Calculated properties

defect complex V_O + 2 F near the heterointerface of an amorphous Al<sub>2</sub>O<sub>3</sub> film on amorphous InGaZn<sub>4</sub>O<sub>7</sub>, within non-crystalline Al<sub>2</sub>O<sub>3</sub>, 1.9 Å from interface no. 1 by HISS (remark: one site in one model; the glass itself may hold the carrier; the same calculation in HSE06 missed its lab check) => transition level above valence band of amorphous InGaZn4O7 (+2/+1) 0.91 eV
adsorbed Ir(cyclo-CCHCHCHCH) on the (211) facet of iridium by r2SCAN+rVV10//rev-vdW-DF2 (remark: the same calculation in rev-vdW-DF2 missed its lab check) => formation energy (against Ir(s), CH4(g) and H2(g)) 4.71 eV
HfCp(NMe2)3 adsorbed on amorphous InGaZnO4 with 6.9 OH per nm², 0.86 intact molecules per nm² by r2SCAN+rVV10 (remark: one small patch, and a learned potential made the glass; the surface is metastable, as it has a lower form) => net Bader charge on the adsorbate 0.18 e, vacuum level shift on adsorption -0.56 eV
the reaction NH3* + F* → NH2* + HF* on N/Ti-terminated TiN(100) by harmonic transition-state theory on optB88-vdW//rev-vdW-DF2 (remark: the same calculation in rev-vdW-DF2 missed its lab check on barriers; freeing the products takes more than this barrier; a lower minimum lies just before the saddle; a reactant or product has no intact minimum) => log10 of the forward rate constant in s⁻¹ (200 °C, per site at unit coverages) -5.1, log10 of the forward rate constant in s⁻¹ (300 °C, per site at unit coverages) -1.8, log10 of the forward rate constant in s⁻¹ (400 °C, per site at unit coverages) 0.5
gaseous CH3N(CH3)CHCH2 by PBE0-D3(BJ) => dipole moment 1.58 D, HOMO energy -5.69 eV, calculated HOMO-LUMO gap 5.49 eV, zero-point energy 329.9 kJ/mol, standard entropy at 298 K 325 J/(mol K)
isolated neutral Cl–Sn diatomic system, lowest state found, impact parameter b = 0, vs. E<sub>cm</sub> by scalar-relativistic MP2 (remark: not checked against measurements) => distance of closest approach (at 1 eV) 1.793 Å, distance of closest approach (at 3 eV) 1.726 Å, distance of closest approach (at 10 eV) 1.578 Å, distance of closest approach (at 30 eV) 1.367 Å, distance of closest approach (at 100 eV) 1.076 Å, distance of closest approach (at 300 eV) 0.819 Å
amorphous silicon oxycarbide with 9% C and no H (modelled as Si42C10O64), reaction Si-O + HCl → Si-Cl + H-O of one molecule with one Si-O bond, at one 1.68 Å bond picked for a low product, with the attacked Si bonded to 3 O and 1 C, and the leaving O to 2 Si at an angle of 125° to the bond by transition-state theory on r2SCAN+rVV10 (remark: not checked against measurements; the glass is a bond-switching model; may be several orders of magnitude too high; no tunnelling or back reaction) => log10 of the rate constant in s⁻¹ (once the molecule is beside the bond, 25 °C) 0.3, log10 of the rate per bond in s⁻¹ (in equilibrium with the gas at 1 bar, 25 °C) 0.3
Al (aluminium) [Fm-3m], (111) cleavage with Ni replacing Al atoms at the fracture plane, nickel sheet concentration 3.63/nm², equivalent to 1 in every 4 primitive planar cells, neutral supercell, split at an interlayer distance of 2.30 Å by r²SCAN (remark: not checked against measurements) => change in the rigid work of separation per Ni atom (from the pure crystal's) 0.45 eV, peak traction (in rigid separation) 16.0 GPa, relative change in the peak traction (from the pure crystal's) 17.2 %
the gas-phase ion-pair formation e⁻ + SiFCl2 → SiCl2⁺ + F⁻ + e⁻ by ωB97M-V//ωB97X-D3(BJ) (remark: not checked against measurements) => thermochemical threshold energy at 0 K 10.76 eV
CHNHC adsorbed on Ru(10-11) by RPBE//rev-vdW-DF2 (remark: the same calculation in rev-vdW-DF2 missed its lab check) => formation energy (against CH4(g), NH3(g) and H2(g)) 3.23 eV
monoclinic hafnium(IV) oxide [P2<sub>1</sub>/c], complex formed by a carbon substitutional on oxygen and a tin substitutional on hafnium, charge +4, at a 3-fold site of O, C1 symmetry, local vibrational mode: the 2nd highest of 3 by RPBE at r2SCAN's lattice (remark: its lab check passed, but had no case like this) => harmonic wavenumber 1328 cm-1
a-SiO<sub>2</sub> (4.1 OH/nm²), band of the skeletal bend at N bonded to two C and Hf (mixed with the torsion of CH3 bonded to N; torsion of CH3 bonded to C; one mode per cell) at the reacting site before the step O-H* + O-Hf(NEtMe)3* → (O)2Hf(NEtMe)2* + HNEtMe (earlier: Hf(NEtMe)4 binds at O-H and loses NEtMe as HNEtMe), simulation cell of 1.5 nm² by PBEsol (remark: not checked against measurements; one small patch, and a learned potential made the glass; less sure, as it couples to atoms that were held) => infrared intensity (per cell, field normal to the surface) 21 km/mol
(2×1)-reconstructed Si(100) surface with each dimer atom capped by a single H, etch step H(g) → H (on the site's neighbour Si), with none of the surface's bonds parted (the first reaction of H• near the Si-Si back bond of (*O)(*Si)(*SiH)SiH; O inserted in one of its back bonds), in-plane cell area of 1.18 nm² by r2SCAN+rVV10 (remark: its k-points omit Γ, so the gap may be too wide) => highest occupied level of the slab (before the step, relative to vacuum) -5.34 eV, lowest unoccupied level of the slab (before the step, relative to vacuum) -3.49 eV
gas-phase ligand-exchange reaction SiCl(CH<sub>3</sub>)<sub>3</sub> + AlH<sub>3</sub> → SiHCl(CH<sub>3</sub>)<sub>2</sub> + AlH<sub>2</sub>(CH<sub>3</sub>) by transition-state theory with Eckart tunneling on ωB97M-V//ωB97X-D3(BJ) (remark: not checked against measurements) => log10 of the reaction probability per collision (100 °C, high-pressure limit) -18.2, log10 of the reaction probability per collision (200 °C, high-pressure limit) -15.4, log10 of the reaction probability per collision (300 °C, high-pressure limit) -13.5, log10 of the reaction probability per collision (400 °C, high-pressure limit) -12.2
bixbyite diindium trioxide, nickel substitutional on indium, at the In site with 6 O neighbors (average distance 2.18 Å), spin moment 0 μB in the +1 charge state and 1 μB in the 0 charge state by HSE06 => transition level above valence band (+1/0) 1.06 eV, transition level below conduction band (+1/0) 1.55 eV
cyclo[C(CH<sub>2</sub>CH<sub>3</sub>)CH<sub>2</sub>CH<sub>2</sub>CH<sub>2</sub>CH<sub>2</sub>]* → cyclo[C(CH<sub>2</sub>CH<sub>3</sub>)CH<sub>2</sub>CH<sub>2</sub>CH<sub>2</sub>CH]* + H* on Ni/Si-terminated NiSi(111) by harmonic transition-state theory on optB88-vdW//rev-vdW-DF2 (remark: the same calculation in rev-vdW-DF2 missed its lab check on barriers) => log10 of the forward rate constant in s⁻¹ (200 °C) -0.6, log10 of the forward rate constant in s⁻¹ (300 °C) 1.8, log10 of the forward rate constant in s⁻¹ (400 °C) 3.4, log10 of the backward rate constant in s⁻¹ (300 °C, per site at unit coverages) -1.5
cleavage of the Si(OH)-Si bond beneath the dimer of the H-capped Si9 cage model of Si(100) by HF<sub>2</sub>⁻ in water, 3 additional explicit water molecules, 1 M etchant, associative mechanism by r2SCAN-D4/SMD//B3LYP-D4 (remark: this method missed its lab check) => Gibbs energy of the reactant complex relative to the separated reactants (25 °C) 14.3 kJ/mol, Gibbs energy of the first transition state relative to the separated reactants (Si-F forms and 2 H transfers, 25 °C) 40.9 kJ/mol, Gibbs energy of the first intermediate relative to the separated reactants (adduct, 25 °C) 31.1 kJ/mol, Gibbs energy of the second transition state relative to the separated reactants (Si-Si breaks, 25 °C) 56.8 kJ/mol, Gibbs energy of the second intermediate relative to the separated reactants (with the bond broken and a new group on the center, 25 °C) 46.0 kJ/mol, Gibbs energy of the third transition state relative to the separated reactants (3 H transfers, 25 °C) 40.3 kJ/mol
1T-hafnium(IV) sulfide, interstitial carbon by HSE06 (remark: a lower state may be missing; a charge may not be stable; this method missed its lab check on levels) => zero phonon line (hole capture at charge -1) 0.93 eV, relaxation energy (hole capture at charge -1) 0.70 eV, mean phonon energy (hole capture at charge -1) 47 meV, classical barrier to nonradiative capture (hole capture at charge -1) 0.02 eV
gas-phase reaction Co(CO)4 → Co(CO)3 + CO by r2SCAN-D4//PBE0-D3(BJ) (remark: the same calculation in ωB97M-V missed its lab check) => reaction enthalpy at 298 K 154.0 kJ/mol
TMG on clean Co(0001), coverage 1.19 per nm², reacted: split into GaCH3 (on Co) and 2 × CH3 (on Co), 2 Ga-C bonds opened by r2SCAN+rVV10 (remark: this method missed its lab check; other products may be lower) => reactive adsorption energy from the gas (negative if exothermic) -2.81 eV
ZnO (zinc monoxide) [P6<sub>3</sub>mc], In_Zn at the (0001) I1 stacking fault, charge state +1 by HSE06 on r2SCAN geometries (remark: not checked against measurements) => segregation energy (on the site nearest the fault plane, negative if bound, from the side of the polar fault on which the guest's energy is lower) 0.009 eV, segregation energy (on the lowest site near the fault, negative if bound, from the side of the polar fault on which the guest's energy is lower) -0.006 eV
water-induced Si–Br bond scission in the Si(SiH<sub>3</sub>)<sub>3</sub>–Br cluster model of post-halogen-etch Si in aqueous media, 3 additional explicit water molecules, pure water, direct pathway without an adduct, not the lowest path found by DLPNO-CCSD(T)/CBS//B3LYP-D4 plus ωB97M-V/SMD solvation (remark: this method missed its lab check; rough, as a constrained structure stands in for a saddle) => Gibbs energy barrier at 25 °C (largest rise from the reactants or any minimum reached first) 30.8 kJ/mol
gas-phase reaction PH2(tBu) + H2O → PH2(OH) + isobutane by PBE0-D3(BJ) (remark: not checked against measurements; the barrier from the reactants' complex may be much higher) => activation enthalpy at 298 K (one step, from separated reactants) 284.5 kJ/mol, activation entropy at 298 K and 1 bar (one step, from separated reactants) -145 J/(mol K)
planar-constrained hexagonal h-GaN with 8.33% of the cations replaced by Sc, ε<sub>xx</sub> = ε<sub>yy</sub> = +1% referred to the wurtzite phase's (0001) plane, one SQS realization, Ga<sub>44</sub>Sc<sub>4</sub>N<sub>48</sub> by r2SCAN+rVV10 => mean Bader charge of Ga 1.70 e, mean Bader charge of Sc 1.90 e, mean Bader charge of N -1.72 e
wurtzite Al<sub>0.75</sub>Sc<sub>0.25</sub>N co-doped with Mg on 4.17% of cation sites and O on 4.17% of anion sites, fully relaxed Al<sub>34</sub>Sc<sub>12</sub>Mg<sub>2</sub>N<sub>46</sub>O<sub>2</sub> supercell, one special quasi-random structure by PBEsol (remark: the same calculation in r2SCAN+rVV10 missed its lab check) => electromechanical coupling kt² 19.8 %
the gas-phase dissociative ionization e⁻ + CH3F → CH2F + H⁺ + 2 e⁻ by CCSD(T)//ωB97X-D3(BJ) => thermochemical threshold energy at 0 K 17.89 eV
AlTiN<sub>2</sub> [I4<sub>1</sub>/amd], hydrogen hopping between interstitial positions, tunnelling ignored, direction of most rapid transport, along the (001) planes by r2SCAN + harmonic transition-state theory (remark: not checked against measurements; most of the impurity would be trapped at vacancies, so a measured diffusivity would be lower) => log10 of the diffusivity in m²/s (100 °C) -10.5, log10 of the diffusivity in m²/s (400 °C) -8.7, log10 of the diffusivity in m²/s (800 °C) -7.9, activation energy of diffusion (Arrhenius slope at 400 °C) 0.29 eV, log10 of the diffusion prefactor D0 in m²/s (400 °C) -6.6
(111) facet of CaF<sub>2</sub>, reaction Ca* + F* + Hhfac(g) → Ca(hfac)* + HF(g) at a top Ca atom (originally bonded to 7 F), cell area 1.52 nm² by rev-vdW-DF2//r2SCAN+rVV10 (remark: not checked against measurements) => reaction energy of the ligand's uptake 0.29 eV
perovskite-type SrTiO<sub>3</sub> in which yttrium replaces 6 of the strontium atoms and aluminum replaces 6 of the titanium atoms in 8 formula units, one quasi-random cell, stress-free, space group Pm, pseudocubic axes a ≤ b ≤ c, single domain at 0 K and fixed strain by r2SCAN+rVV10 with PBEsol's Born charges and ε∞ (remark: this method missed its lab check; omits the quantum motion that keeps real SrTiO3 non-polar) => lowest principal static permittivity 20.8, middle principal static permittivity 23.1, highest principal static permittivity 26.0
amorphous SiOCN with 11% H (modelled as Si40O40N18C10H14), one CO molecule, at one cell's lowest site, centred 3.09 Å from the nearest atom of the undisturbed glass, closest contact C to H 2.60 Å by r2SCAN+rVV10 (remark: not checked against measurements; the glass is a bond-switching model; for the intact gas, which may also react with the glass) => solution energy (from the free gas, negative if bound) -0.32 eV, zero-point correction to the solution energy 0.03 eV
gaseous Cr(OAc)3 by PBE0-D3(BJ) => Cr-O distance (centre to ligand) 1.995 Å, intrinsic atomic orbital charge on the central Cr 1.50 e, Bader charge on the central Cr 1.89 e
intrinsic stacking fault (ISF) on the (111) plane of random zincblende CdTe<sub>0.667</sub>Se<sub>0.333</sub>, segregation not included by r²SCAN => expansion normal to the fault 0.011 Å